Calculated properties

aqueous-phase scission of the titanium–oxygen bond in Ti(OH)3-OTi(OH)3 (a molecular model for TiO2) by HF, 1 further explicit water, [etchant] = 1 M, path with the metal binding the incoming group first
functional: ωB97M-V/C-PCM//B3LYP-D4
remark: this method missed its lab check; the change with temperature is unreliable; the metal has fewer neighbors than in many solids, so may react far more easily than its film; the metal may hold too few waters; ωB97M-V's barriers on metals are below measured ones; forms with a further bridge, which can be much lower, were left out
log10 of the per-bond transition state theory rate in s⁻¹ at 80 °C in 1 M etchant: 1.7

lone Ag adatom on 1.5% biaxially compressed Cu(111)
functional: DFT-PBEsol
remark: the same calculation in r2SCAN+rVV10 missed its lab check on metal adatoms
E_ads (vs. isolated atom, negative = bound): -2.602 eV

cubic ordered Mg0.125Zn0.875Se (space group F-43m, #216), silicon at an interstitial site, ordered alloy
functional: r2SCAN with HSE06 band edges
remark: a lower state may be missing; the guest may have taken a host atom's site; an unsure finite-size correction; the host's gap may be too narrow
trap level Et − Ev (4+/2+): 0.76 eV
trap depth Ec − Et (4+/2+): 1.74 eV

Si–O bond cleavage in Si(C2H5)(CH3)2-OSiH3 (silylated oxide or low-k film cluster model) by OH⁻ in aqueous solution, 3 additional explicit water molecules, 1 M etchant, associative mechanism
functional: ωB97M-V/C-PCM//B3LYP-D4
remark: this method missed its lab check
Gibbs energy of activation at 25 °C taken as the largest increase from the reactants or any preceding minimum: 68.5 kJ mol⁻¹
log10 of the per-bond transition state theory rate in s⁻¹ at 25 °C in 1 M etchant: 0.8

Ti–O bond cleavage by F⁻ in the titanium silicate cluster model TiF3-OSi(OH)3 in aqueous solution, alternative path (not the lowest found) with the incoming ligand adding to the metal first, 3 extra explicit waters, 1 M etchant
functional: r2SCAN-D4/SMD//B3LYP-D4
remark: this method missed its lab check; the vibrations don't confirm a saddle; the metal has fewer neighbors than in many solids, so may react far more easily than its film; the metal may hold too few waters; ωB97M-V's barriers on metals are below measured ones; forms with a further bridge, which can be much lower, were left out
Gibbs energy of activation at 25 °C taken as the largest increase from the reactants or any preceding minimum: 47.3 kJ mol⁻¹

quartz (silica) (space group P3_221, #154), sulfur–vacancy defect pair (S_O–V_Si), charge +1, spin 1/2, about C1 symmetry, nucleus: O with 1 Si at 1.59 Å, 2.07 Å from the atom with the most spin
functional: DFT-HSE06
remark: this charge is never the stable one
oxygen-17 hyperfine interaction tensor eigenvalue closest to zero: -60.0 MHz
principal component of A(¹⁷O) with the second-largest magnitude: -60.8 MHz
¹⁷O A-tensor eigenvalue of largest magnitude: -205 MHz
core contribution to the ¹⁷O Fermi contact term: 39.8 MHz

reaction TiCpCl3* → TiCpCl2* + Cl* on Si-terminated C54-TiSi2(111) precovered with 3.7 N(CH3)2 per nm², in-plane cell area 1.36 nm²
functional: RPBE//rev-vdW-DF2
remark: the layer rearranges into a higher form than its reference, and a lower one may exist
transition-state level on the energy profile, with the gas-phase reactant as zero: 1.56 eV

amorphous In-Ga-Zn oxide (In:Ga:Zn = 2:1:1), In atom (with a share of the trapped electrons; neighbours O at 2.19, 2.20 and 2.26 Å; nearest metal Zn at 2.61 Å; 2.71 Å from the defect) at interstitial H (charge -1; as a hydroxyl; nearest metals Ga at 2.4 Å, In at 2.5 Å, Ga at 2.7 Å, Zn at 2.7 Å and In at 2.7 Å)
functional: DFT-r2SCAN
remark: not checked against measurements; a learned potential made the glass; metals trap two of the electrons, and in HSE06 such forms are almost never as stable as charge +1; includes a lasting rearrangement of the glass; without the cell's charged background, about 0.2 eV higher per unit of positive charge; with the core hole its sign may differ
In 1s BE shift (initial state only) vs. mean In BE of the defect-free film: 0.40 eV
initial-state indium 1s core-electron binding energy minus that of the same atom without the defect: 0.01 eV

monoclinic gallium oxide, manganese substitutional on gallium, charge -1, spin 5/2, on the Ga site with 6 O at a mean 2.00 Å, about Cs symmetry, nucleus: Mn with 6 O at 2.06 to 2.25 Å, part of the defect and with the most spin
functional: DFT-HSE06
local spin population from Voronoi analysis: 4.626 electrons
local s-channel spin population (PAW-sphere projection): 0.020 electrons
spin-up minus spin-down p occupation in the atom's PAW sphere: 0.024 electrons
d-projected spin magnetization within the atom's PAW sphere: 4.522 electrons

δ-Ni2Si(100), Ni termination, with B in a subsurface interstitial site, cell convention b < a < c, B, 1.9 nm⁻², most stable site located 2.15–4.3 Å under the surface
functional: BEEF-vdW on rescaled rev-vdW-DF2 geometries
remark: the same calculation in rev-vdW-DF2 missed its lab check on pure metals; a host atom moved far off its site; metastable, as a structure with a displaced host atom lies lower
ΔE relative to on-surface B: 1.02 eV

glassy TiSi2O6, reaction Si-O + H2O → Si-OH + H-O of one molecule with one Si-O bond, lowest value found among bonds of this type
functional: r2SCAN on r2SCAN+rVV10 geometries
remark: the same calculation in r2SCAN+rVV10 missed its lab check on reaction energies; a learned potential made the glass; the search is unsure in glasses with a metal
ΔrE relative to the infinitely separated molecule and glass, negative if exoergic: -0.94 eV

first transition state in the aqueous cleavage of the Si-C bond of Si(OH)F2-CH3 (a cluster model of a low-k organosilicate) by water (helped by NH3), 3 further explicit waters, etchant at 1 mol/L, associative path; at this point: Si-O forms and H transfer
functional: ωB97M-V/SMD//B3LYP-D4
Wiberg bond index of the Si–C bond to the leaving group: 0.79
net atomic charge of the silicon centre from intrinsic atomic orbitals: 1.88 e
IAO atomic charge on the departing C atom: -0.94 e
Wiberg index for the partially formed Si-O bond: 0.30

Zr(NMe2)4 adsorbed on hydroxylated bixbyite In2O3(111), with 3.4 bridging OH per nm², molecularly adsorbed at 0.56 per nm²
functional: HSE06-D3//r2SCAN+rVV10
remark: not checked against measurements; at best metastable, as a reacted form is lower in r2SCAN+rVV10; a bond of the surface opens
ΔE_ads (negative means binding): -2.27 eV

orthorhombic Hf0.5Zr0.5O2(100) film on an amorphous Al2O3 substrate, Hf atom (bonded to 6 O at 2.07 to 2.32 Å; 2.1 Å from the defect's centre; 1.1 Å into the orthorhombic Hf0.5Zr0.5O2 from the interface) at an O vacancy (charge 0; at the interface) in a stack
functional: PBEsol ΔSCF on HSE06 geometries
remark: atoms' shifts narrowly missed their lab check; one small model of the interface; the alloy is an ordered stand-in; the frozen core made Hf's shifts 21% too large in test molecules
hafnium 4f binding-energy shift relative to the mean line inside defect-free orthorhombic Hf0.5Zr0.5O2: -0.53 eV
initial-state (ground-state) contribution to the Hf 4f CLS vs. the mean line in pristine orthorhombic Hf0.5Zr0.5O2: -0.10 eV
final-state (screening) component of the Hf 4f binding-energy shift with respect to the mean peak position inside the orthorhombic Hf0.5Zr0.5O2 without the defect: -0.43 eV

alpha-Al2O3 (space group R-3c), Mg on Al's site next to interstitial Cu, charge +1, spin 1/2, about C1 symmetry, nucleus: Mg with 6 O at 1.91 to 2.08 Å and 1 Cu at 2.20 Å, part of the defect, 2.2 Å from the atom with the most spin
functional: PBEsol on HSE06 geometries
e²qQ/h for ²⁵Mg: 0.71 MHz
local spin population from Voronoi analysis: -0.002 electrons

amorphous indium gallium zinc oxide with an atomic ratio of In:Ga:Zn = 5:1:6, O atom (bonded to 3 In and 1 Zn; 2.77 Å from the defect) at interstitial H (charge -1; as H on metal; nearest metals Zn at 1.6 Å, In at 2.0 Å, Zn at 2.4 Å, Zn at 2.6 Å and Zn at 3.2 Å)
functional: DFT-r2SCAN
remark: not checked against measurements; a learned potential made the glass; usually not the lowest form at this charge; includes a lasting rearrangement of the glass; without the cell's charged background, about 0.2 eV higher per unit of positive charge; with the core hole its sign may differ
O 1s BE shift (initial state only) vs. mean O BE of the defect-free film: 0.17 eV
initial-state oxygen 1s core-electron binding energy minus that of the same atom without the defect: -0.01 eV

beta-silicon nitride (space group P6_3/m, #176), zinc at an interstitial site, isotropic average, with 1e20 neutral defects per cm³
functional: r2SCAN + T-matrix and Boltzmann transport
remark: this method missed its lab check; this method makes the pure crystal's conductivity far too high; rough, as an atom is too loosely held to be harmonic
κph at 300 K for a 20 nm phonon-boundary scattering length: 20.1 W/(m K)
κph at 300 K for a 100 nm phonon-boundary scattering length: 43.6 W/(m K)
κph at 300 K for a 1000 nm phonon-boundary scattering length: 79.4 W/(m K)

Si dangling bond back-bonded to two Si and one O near the interface of the Al2O3/SiO2/Si(001) stack, 0.5 Å into the Si from interface 1, the upper (001) face of Si against SiO2, total charge 0, reaction: Si• + H2 → Si-H + H
functional: r2SCAN+rVV10
remark: one path at one site in one model; the same calculation in HSE06 missed its lab check
reaction energy at infinite separation of reactants and products: 0.99 eV

m-zirconia, niobium–scandium defect pair (Nb_Zr–Sc_Zr), charge +1, spin 1/2, about C1 symmetry, nucleus: Nb with 7 O at 1.87 to 2.32 Å, part of the defect, 4.27 Å from the atom with the most spin
functional: r2SCAN on HSE06 geometries
remark: transition-metal guests' couplings missed their lab check; a lower, rearranged state exists; in a test radical the isotropic part was over 25% off the all-electron value
isotropic HFCC of niobium-93: -0.14 MHz
anisotropic hyperfine constant b of ⁹³Nb (A∥ = a + 2b): -0.12 MHz

the reaction Ir(C2H4)2(Cp)* + O* → Ir(cyclo[CCHCHCHCH])(C2H4)2* + OH* on Ir(100)
functional: optB88-vdW//rev-vdW-DF2
remark: the same calculation in rev-vdW-DF2 missed its lab check; a lower minimum lies just before the saddle; DFT didn't follow the whole path
E_act vs. separately adsorbed reactants: 0.23 eV

gaseous GeMeCl, name: chloro(methyl)germanium
functional: binary-encounter-Bethe (BEB) theory on G0W0 levels//ωB97X-D3(BJ)
remark: not checked against measurements
total cross section for ionization by electron impact at 70 eV: 10.7 Å²
total cross section for ionization by electron impact at 100 eV: 9.99 Å²
total cross section for ionization by electron impact at 200 eV: 7.50 Å²
total cross section for ionization by electron impact at 500 eV: 4.21 Å²
total cross section for ionization by electron impact at 1000 eV: 2.50 Å²

reaction Ta(N(CH3)2)2* → Ta(N(CH3)2)* + N(CH3)2* on Al-terminated Al3Ta(110) precovered with 17.2 Al per nm², in-plane cell area 1.4 nm²
functional: RPBE//rev-vdW-DF2
remark: a lower path, on which other bonds change too, may exist
reaction barrier measured from the adsorbed reactant: 0.74 eV

amorphous indium gallium zinc oxide with an atomic ratio of In:Ga:Zn = 1:3:2, O atom (bonded to 1 In and 2 Ga; 2.85 Å from the defect) at an O vacancy with one H 2.2 Å away (charge -1; as H on metal; the missing O was bonded to 3 Ga; the metals nearest to the vacant site are Ga at 1.6 Å, Ga at 1.6 Å, Ga at 2.5 Å, Ga at 3.2 Å and Ga at 3.3 Å)
functional: HSE06 on r2SCAN geometries
remark: such values missed their lab check; a learned potential made the glass; metals trap two of the electrons, and in HSE06 such forms are almost never as stable as charge +1
¹⁷O quadrupolar coupling constant C_Q: 5.39 MHz

bimolecular oxidative-addition reaction between RuCl2(CO)2(g) and H2O(g) producing RuH(OH)Cl2(CO)2(g)
functional: ωB97M-V//ωB97X-D3(BJ)
remark: this method missed its lab check on activation energies
activation enthalpy at 298 K relative to the separated reactants on the singlet surface: 123.4 kJ mol⁻¹

Mo substituting for Co at the Σ5 (310)[001] symmetric tilt grain boundary of fluorite CoSi2, solute coverage of 1.12 nm⁻²
functional: r2SCAN + Landauer transport
remark: this method missed its lab check on pure metals' clean boundaries; a lower structure may exist; a lower, rearranged form isn't counted; may not be converged
additional specific resistance due to the solute: 0.26 fΩ m²
Sharvin-corrected specific resistance: 2.61 fΩ m²
mean probability of electron backscattering at the interface: 67.5 %
specific Landauer conductance (per unit area): 0.2586 ×10¹⁵ S/m²

cubic silicon (space group Fd-3m, #227), vanadium interstitial at the 90° Shockley partial, Burgers vector 1/6⟨112⟩, line along ⟨110⟩, glide plane (111), core structure: glide set, with the single-period reconstruction, one defect per 15.4 Å of line
functional: DFT-r2SCAN
nearest-neighbour distance of V in the bulk, charge state +1: 2.47 Å
Löwdin charge of V in the bulk, charge state +1: 0.61 e
local magnetic moment of V in the bulk host, charge state +1 (Hirshfeld partitioning): 2.41 Bohr magnetons

non-crystalline Ga-Zn oxide of metal composition Ga:Zn = 1:2, O atom (neighbours Ga at 1.81 Å (which has 4 O), Zn at 1.91 Å (4 O), Zn at 1.93 Å (4 O); 3.76 Å from the defect) at an O vacancy (charge 0; the missing O was bonded to 2 Ga and 1 Zn; nearest metals Ga at 1.6 Å, Ga at 1.6 Å, Zn at 2.9 Å, Zn at 3.4 Å and Zn at 3.4 Å)
functional: LAK with a full core hole on r2SCAN geometries
remark: such values missed their lab check; a learned potential made the glass; includes a lasting rearrangement of the glass
change in oxygen K-edge X-ray absorption onset energy from that of the same atom without the defect: -0.25 eV
O K-edge NEXAFS centroid shift referenced to the same atom without the defect: 0.41 eV

the reaction AlHCl2* → AlCl2* + H* on Al/Cu-terminated θ-CuAl2(101)
functional: RPBE//rev-vdW-DF2
remark: this method puts whole depositions too far uphill
energy change of the surface reaction, each species adsorbed on its own: -0.21 eV

non-crystalline In-Zn oxide of metal composition In:Zn = 5:1, In atom (bonded to 6 O at 2.05 to 2.34 Å), quenched structure 5, no defects
functional: LAK on r2SCAN geometries
remark: such values missed their lab check, which had only other elements; a learned potential made the glass
¹¹⁵In quadrupole coupling C_Q (eQV_zz/h): 268 MHz

non-crystalline In-Zn oxide of metal composition In:Zn = 1:1, O atom (bonded to 4 Zn at 1.92 to 2.01 Å), quenched structure 5, no defects
functional: LAK on r2SCAN geometries
remark: such values missed their lab check; a learned potential made the glass
¹⁷O quadrupolar coupling constant C_Q: -2.70 MHz

one Pt atom on unsupported 1H-MoS2 monolayer at 4% biaxial tensile strain with a closest pair of S vacancies split between the two faces, activated state for permeation through the membrane
functional: r2SCAN+rVV10
out-of-plane distance from the center plane of the sheet: 1.22 Å
Bader charge of Pt: -0.67 e
nearest-neighbor Pt–Mo distance: 2.49 Å
deformation energy, E_def, of the 2D sheet: 1.19 eV

non-crystalline In-Ga oxide of metal composition In:Ga = 1:5, O atom (bonded to 1 In and 2 Ga; 3.06 Å from the defect) at an O vacancy (charge 0; the missing O was bonded to 3 Ga; nearest metals Ga at 1.4 Å, Ga at 1.8 Å, Ga at 2.2 Å, Ga at 3.4 Å and Ga at 3.4 Å)
functional: LAK on r2SCAN geometries
remark: such values missed their lab check; a learned potential made the glass
¹⁷O quadrupolar coupling constant C_Q: 4.86 MHz